DFT results

rev-vdW-DF2 gives gaseous Hf(C5H5)2(CH6B)2 (CH6B has SMILES [BH3-]C) (from the crystal with space group Pna21, 4 formula units per primitive cell, hypothetical packing copied from the Zr analogue) a permanent dipole moment of 4.75 D, an average Hf–C bond length of 2.508 angstrom and an average Hf–B bond length of 2.549 angstrom.

PBE0-D3(BJ) predicts that gaseous CH3CHCCCH2 has a total dipole moment of 0.80 D, an energy of the highest occupied molecular orbital (HOMO) of -6.71 eV, a computed HOMO–LUMO energy gap of 5.35 eV, a zero-point energy (ZPE) of 233.5 kJ mol⁻¹ and a S°(298 K) of 314 J/(mol K).

scalar-relativistic r2SCAN gives an isolated pair of neutral Ca and V atoms (lowest electronic state found, positive if the V end is positive) a dipole moment at a separation of 0.2 Å of -1.81 D, a dipole moment at a separation of 0.25 Å of -2.20 D, a dipole moment at a separation of 0.3 Å of -2.46 D, a dipole moment at a separation of 0.35 Å of -1.84 D, a dipole moment at a separation of 0.4 Å of -1.38 D and a dipole moment at a separation of 0.45 Å of -1.28 D.

ωB97M-V without VV10//ωB97X-D3(BJ) predicts that gaseous SnCl3(OSiH3) (name: trichloro(siloxo)tin) has a permanent dipole moment of 0.53 D.